DFT results

Zn7Cu (Fmmm), (010) biaxial strain, ε = -1.5%
functional: SevenNet-l3i5 (machine-learned potential)
strain energy Es: 1.523 meV atom⁻¹
avg. in-plane stress (+ = tension): -1.161 GPa

Sb2InSn (P4/mmm), (001) biaxial strain, ε∥ = -3%, ε⊥ = 0
functional: r²SCAN-L
remark: doubtful
strain energy Es: 27.48 meV atom⁻¹

mercuric chloride (Pnma), (100) biaxial strain, ε = +1.5%
functional: r²SCAN+D3(BJ)
strain energy Es: 0.730 meV atom⁻¹
avg. in-plane stress (+ = tension): 0.411 GPa

C2H7N3O2 (P-1), (010) biaxial strain, ε = -1.2%
functional: r²SCAN+D3(BJ)
strain energy Es: 0.215 meV atom⁻¹
avg. in-plane stress (+ = tension): -0.380 GPa

Rh3Co13 (Cmm2), (010) biaxial strain, ε = +1%
functional: SevenNet-0 (machine-learned potential)
strain energy Es: 2.450 meV atom⁻¹
avg. in-plane stress (+ = tension): 3.378 GPa

Ga2Al2N3P (Cm), -1% uniaxial strain parallel to [001]
functional: r2SCAN meta-GGA
strain energy Es: 0.879 meV atom⁻¹
σ (uniaxial, tension positive): -2.164 GPa

Na4Cd4P2BiSb (Pm), shear strain of +2.25% between the [100] and [010] directions
functional: PET-MAD-S 1.6 (machine-learned potential)
strain energy Es: 0.947 meV atom⁻¹
shear stress: 0.510 GPa

WMn2B4 (Immm), (010) biaxial strain, ε = +3%
functional: r2SCAN meta-GGA
remark: doubtful
strain energy Es: 27.54 meV atom⁻¹
avg. in-plane stress (+ = tension): 15.82 GPa

barium nickelate (P63mc), (0001) biaxial strain, ε = +2.25%
functional: PET-MAD-S 1.6 (machine-learned potential)
remark: doubtful
strain energy Es: 8.665 meV atom⁻¹
avg. in-plane stress (+ = tension): 4.422 GPa

Ga6P2AsSb3 (P3m1), (0001) biaxial strain, ε = -1%
functional: r2SCAN meta-GGA
strain energy Es: 2.456 meV atom⁻¹
avg. in-plane stress (+ = tension): -1.521 GPa

Sr2Zn4Ga3Sn (P-4m2), +2.4% biaxial strain in the (110) plane, other dimensions held
functional: PET-OMat-S (machine-learned potential)
strain energy Es: 8.297 meV atom⁻¹
avg. in-plane stress (+ = tension): 2.394 GPa

Ru2CuAl6 (C2/c), -1% uniaxial strain parallel to [010]
functional: PET-OMat-S (machine-learned potential)
strain energy Es: 0.381 meV atom⁻¹
σ (uniaxial, tension positive): -0.664 GPa

discandium carbide (P-3m1), (0001) biaxial strain, ε = -0.75%
functional: CHGNet 0.3.0 (machine-learned potential)
strain energy Es: 1.067 meV atom⁻¹
avg. in-plane stress (+ = tension): -1.136 GPa

WFe2Ni (P4/mmm), (001) biaxial strain, ε∥ = +1.6%, ε⊥ = 0
functional: DFT-LDA
remark: doubtful
strain energy Es: 12.04 meV atom⁻¹
avg. in-plane stress (+ = tension): 10.36 GPa

Zr2N2O (I4/mmm), (100) biaxial strain, ε = +3%
functional: DFT-LDA
strain energy Es: 18.37 meV atom⁻¹
avg. in-plane stress (+ = tension): 5.994 GPa

21H-SiC (P3m1), +1% biaxial strain in the (0001) plane
functional: SevenNet-0 (machine-learned potential)
strain energy Es: 3.079 meV atom⁻¹
avg. in-plane stress (+ = tension): 4.625 GPa